Q: What does DFT (r2SCAN) give for He migration by the interstitial mechanism in Ni2Al3 [P-3m1] (at the highest saddle for diffusion within the (001) plane, He next to 2 Al and 2 Ni, host Al displaced off the lattice sites)?
A: The lower He vibrational frequency ħω normal to the jump path in a rigid host lattice is 41 meV and the ħω of He (stiffer of two modes perpendicular to the path, fixed host) is 68 meV.